Computed values

methylated amorphous SiO$_{2}$ with 2.8 Si-CH$_{3}$/nm² and 1.4 OH/nm² (model of SiOCH), reaction OH* + Hthd → thd* + H2O (Hthd = 2,2,6,6-tetramethyl-3,5-heptanedione (enol)), slab cell with a surface area of 1.45 nm²
functional: r2SCAN+rVV10
remark: one patch of a glass that a learned potential made; the slab may have a lower form
lower bound on the transition state's imaginary frequency: 41 cm-1
zero-point correction to the transition-state energy (relative to the separated reactants): 0.07 eV